Calculated properties

- molybdenum-electrode stack, Mo(110)/a-Al2O3/Mo(110), with one oxygen vacancy, in amorphous Al2O3, 5.4 Å from the outermost electrode layer at interface 1, site with 2 Al nearest neighbours, areal density 8.9×10¹³ cm⁻²: DFT-HSE06 (remark: one site in one model) Bader charge transfer from defect to electrode, in electrons gained by the electrode 0.51, shortest distance between Al atoms across the vacancy 5.71 Å
- calcium- and silicon-codoped wurtzite AlN, with 8.33% and 8.33% of cation sites occupied, respectively, (0001) growth plane, 0% biaxial strain, disorder represented by a single quasi-random Al40Ca4Si4N48 supercell: DFT-PBEsol (remark: not checked against measurements) ε⊥^S (static, E ⊥ c) 8.93, static k value along c at fixed strain 10.65
- O dopant at a twin boundary on the (21-31) plane of hcp ruthenium, interstitial segregant, 1.07 atoms/nm² of boundary: DFT-r2SCAN shortest O–Ru interatomic distance 1.97 Å, Bader charge of the O solute -0.98 e, segregation-induced normal expansion of the grain boundary, relative to the undecorated boundary 0.07 Å
- Cl atom elimination from AlCl2(OSiH3) upon gas-phase electron capture to leave the AlCl(OSiH3)⁻ anion: ωB97M-V//ωB97X-D3(BJ) (remark: not checked against measurements) thermochemical threshold Eth(0 K) 2.83 eV